r2SCAN predicts that trigonal SrLaCeN3 (10-12) in No. 156 has a surface energy of 0.68 J/m2.